Simulation summary

At the DD-r2SCANH level, LiF (space group Fm-3m) shows a calculated energy gap of 15.86 eV. In experiments on it, the band gap is 13.6 eV (NaCl structure).
According to r²SCAN, Cu2ZnSiTe2S2 (space group C2) has a mass per unit volume of 5.12 g/cm^3, an E_hull (compound itself excluded from the hull) of 54 meV atom⁻¹ and a crystal binding energy relative to isolated atoms of 3.46 eV/atom.
At the strained cells' stresses (r2SCAN+rVV10) level, SbAsTe3 (space group Pnma) shows a longitudinal elastic constant supplied to AMSET of 44 GPa.
At the GGA-PBEsol level, Hf3O (space group P-31m) shows a K_0 of 162 GPa.